r2SCAN on HSE06 geometries run on low quartz (silica), Al at the Si position neighboring the F interstitial (Al_Si–F_i), charge +1, spin 1/2, about C1 symmetry, nucleus: O with 2 Si at 1.60 to 1.63 Å, 2.52 Å from the atom with the most spin (remark: a lower, rearranged state exists; HSE06, which gave the structure, may spread the hole too far; in a test radical the isotropic part was over 25% off the all-electron value) finished: isotropic hyperfine interaction with the oxygen-17 nucleus = -15.4 MHz, uniaxial hyperfine constant b of the oxygen-17 nucleus (A∥ = a + 2b) = -18.2 MHz
r2SCAN on HSE06 geometries run on monoclinic hafnium oxide, N interstitial neighboring the N interstitial (N_i–N_i), charge -1, spin 1/2, about Ci symmetry, nucleus: O with 4 Hf at 2.13 to 2.35 Å, 2.57 Å from the atom with the most spin, mean of 2 alike (remark: in a test radical the isotropic part was over 25% off the all-electron value) finished: isotropic hyperfine interaction with the oxygen-17 nucleus = -0.66 MHz, uniaxial hyperfine constant b of the oxygen-17 nucleus (A∥ = a + 2b) = -0.51 MHz